First-principles data

According to r2SCAN+rVV10, InW3Te3 (space group P63/m) has a density of 9.70 g/cm³, an energy above competing phases of 106 meV/atom, a cohesive energy of 5.13 eV/atom and a states at Fermi level of 0.06 per eV per atom.